Computed values

r2SCAN+SOC run on LiGeNbO₅ (Pnma, orthorhombic), holes finished: Seebeck coefficient at 900 K (doping 1e+18 per cm³) = 792 μV/K, Seebeck coefficient at 900 K (doping 1e+19 per cm³) = 594 μV/K, Seebeck coefficient at 900 K (doping 1e+20 per cm³) = 396 μV/K, Seebeck coefficient at 900 K (doping 1e+21 per cm³) = 197 μV/K
HSE06+SOC run on pyrochlore In₂Ge₂O₇, holes finished: Seebeck coefficient at 900 K (doping 1e+18 per cm³) = 868 μV/K, Seebeck coefficient at 900 K (doping 1e+19 per cm³) = 669 μV/K, Seebeck coefficient at 900 K (doping 1e+20 per cm³) = 471 μV/K, Seebeck coefficient at 900 K (doping 1e+21 per cm³) = 270 μV/K
r2SCAN+SOC run on Bi₄RuI₂ (I4/m, tetragonal), holes (remark: The undoped crystal's own electrons and holes change the coefficient by 10 μV/K or more up to 10¹⁹ per cm³ at 600 K and up to 10²⁰ at 900 K, and the second set's often at heavier doping and lower temperature too. Those values, of which some even have their sign reversed, hang on the gap, and on giving electrons and holes the same relaxation time. r2SCAN usually makes a gap too narrow. HSE06 gives these bands a gap of 0.83 eV) finished: Seebeck coefficient at 900 K (doping 1e+18 per cm³) = -298 μV/K, Seebeck coefficient at 900 K (doping 1e+19 per cm³) = -202 μV/K, Seebeck coefficient at 900 K (doping 1e+20 per cm³) = 302 μV/K, Seebeck coefficient at 900 K (doping 1e+21 per cm³) = 178 μV/K
HSE06+SOC run on Sc₄GeTe₄ (C2/m, monoclinic), n-type conduction finished: Seebeck coefficient at 900 K (doping 1e+18 per cm³) = -34 μV/K, Seebeck coefficient at 900 K (doping 1e+19 per cm³) = -36 μV/K, Seebeck coefficient at 900 K (doping 1e+20 per cm³) = -48 μV/K, Seebeck coefficient at 900 K (doping 1e+21 per cm³) = -60 μV/K
HSE06+SOC run on SrCaLaBiO6 (Pc), electrons finished: Seebeck coefficient at 900 K (doping 1e+18 per cm³) = -670 μV/K, Seebeck coefficient at 900 K (doping 1e+19 per cm³) = -473 μV/K, Seebeck coefficient at 900 K (doping 1e+20 per cm³) = -283 μV/K, Seebeck coefficient at 900 K (doping 1e+21 per cm³) = -129 μV/K
HSE06+SOC run on Ga₄Ca₃O₉ (Cmm2, orthorhombic), holes (remark: The holes are so heavy that they may hop rather than move in bands, which the calculation assumes) finished: Seebeck coefficient at 900 K (doping 1e+18 per cm³) = 775 μV/K, Seebeck coefficient at 900 K (doping 1e+19 per cm³) = 577 μV/K, Seebeck coefficient at 900 K (doping 1e+20 per cm³) = 379 μV/K, Seebeck coefficient at 900 K (doping 1e+21 per cm³) = 187 μV/K
HSE06+SOC run on Y₂SrS₄ (Cmcm, orthorhombic), n-type conduction finished: Seebeck coefficient at 900 K (doping 1e+18 per cm³) = -580 μV/K, Seebeck coefficient at 900 K (doping 1e+19 per cm³) = -382 μV/K, Seebeck coefficient at 900 K (doping 1e+20 per cm³) = -194 μV/K, Seebeck coefficient at 900 K (doping 1e+21 per cm³) = -55 μV/K
HSE06+SOC run on Mo₂AlLiO₈ (P1̄, triclinic), n-type conduction (remark: The electrons are so heavy that they may hop rather than move in bands, which the calculation assumes) finished: Seebeck coefficient at 900 K (doping 1e+18 per cm³) = -833 μV/K, Seebeck coefficient at 900 K (doping 1e+19 per cm³) = -635 μV/K, Seebeck coefficient at 900 K (doping 1e+20 per cm³) = -436 μV/K, Seebeck coefficient at 900 K (doping 1e+21 per cm³) = -240 μV/K
HSE06+SOC run on Au₂BaGeSe₂S₂ (C2, monoclinic), n-type conduction finished: Seebeck coefficient at 900 K (doping 1e+18 per cm³) = -583 μV/K, Seebeck coefficient at 900 K (doping 1e+19 per cm³) = -386 μV/K, Seebeck coefficient at 900 K (doping 1e+20 per cm³) = -200 μV/K, Seebeck coefficient at 900 K (doping 1e+21 per cm³) = -78 μV/K
r2SCAN+SOC run on In₂CaSr₂As₄ (C2/m, monoclinic), n-type conduction (remark: The undoped crystal's own electrons and holes change the coefficient by 10 μV/K or more up to 10¹⁸ per cm³ at 600 K and up to 10¹⁹ at 900 K, and the second set's often at heavier doping and lower temperature too. Those values hang on the gap, and on giving electrons and holes the same relaxation time. r2SCAN usually makes a gap too narrow. HSE06 gives these bands a gap of 0.73 eV) finished: Seebeck coefficient at 900 K (doping 1e+18 per cm³) = -146 μV/K, Seebeck coefficient at 900 K (doping 1e+19 per cm³) = -296 μV/K, Seebeck coefficient at 900 K (doping 1e+20 per cm³) = -210 μV/K, Seebeck coefficient at 900 K (doping 1e+21 per cm³) = -68 μV/K
HSE06+SOC run on Bi2Ge2Te5 (R3m), electrons finished: Seebeck coefficient at 900 K (doping 1e+18 per cm³) = -20 μV/K, Seebeck coefficient at 900 K (doping 1e+19 per cm³) = -23 μV/K, Seebeck coefficient at 900 K (doping 1e+20 per cm³) = -59 μV/K, Seebeck coefficient at 900 K (doping 1e+21 per cm³) = -96 μV/K
r2SCAN+SOC run on RhYBa₃O₆ (R3̄c, rhombohedral), n-type conduction finished: Seebeck coefficient at 900 K (doping 1e+18 per cm³) = -820 μV/K, Seebeck coefficient at 900 K (doping 1e+19 per cm³) = -622 μV/K, Seebeck coefficient at 900 K (doping 1e+20 per cm³) = -424 μV/K, Seebeck coefficient at 900 K (doping 1e+21 per cm³) = -225 μV/K